Calculations on MoO<sub>8</sub>TaV<sub>2</sub> [Cm, no. 8] with SevenNet-0 (machine-learned potential) (remark: doubtful: the cell and its end members may not have kept one structure) yield a mixing enthalpy with respect to Cm MoV<sub>3</sub>O<sub>8</sub> and Cm MoTa<sub>3</sub>O<sub>8</sub> of -94.71 meV per atom. Calculations on the (10-10) surface of wurtzite BP [P63mc] (11.0 Å film) with DFT-PBE yield an ionization energy of 5.00 eV. Calculations on In at the Cd position (InCd) (next to 1 S and 3 Te) in Cd<sub>2</sub>S<sub>3</sub>Te<sub>2</sub>Zn<sub>3</sub> [R3m, no. 160] (25% In) with PBE+D3(BJ) (remark: doubtful) yield a net spin magnetic moment per cell of 0.385 μ_B and a maximum local spin moment of 0.112 μ_B. With DFT-PBE, we obtain for neutral antisite Ge on the Si sublattice (GeSi) in GeO<sub>8</sub>Si<sub>2</sub>Sn [C2/m, no. 12] (36-atom cell) a computed widest DOS gap near the Fermi level E<sub>F</sub> of 2.509 eV and a computed ε(lowest unoccupied) − ε(highest occupied) of 2.509 eV. Calculations on a neutral Mo monovacancy (VMo) (next to 2 S, 1 Se and 3 Te) in a sheet of Mo<sub>4</sub>S<sub>3</sub>SeTe<sub>4</sub> (36-atom cell, from the pure elements) with DFT-r2SCAN (remark: doubtful: it includes the strain energy of another functional's geometry) yield a ΔE<sub>f</sub> of 4.94 eV. With DFT (LDA), we obtain for Mn at the Cu position (MnCu) (site 2 of 2) in CdCu<sub>2</sub>Se<sub>4</sub>Si [I-4, no. 82] (25% Mn) a computed ε(lowest unoccupied) − ε(highest occupied) of 0.000 eV. With DFT-PBEsol, we obtain for Fe at a substitutional site (FePd) in Pd (1 in 27) a substitutional energy of 1.01 eV. With DFT (LDA), we obtain for the (110) AgLi<sub>2</sub>Pd surface [Fm-3m, no. 225] (6.3 Å film) an E<sub>vac</sub> − E<sub>F</sub> of 4.04 eV.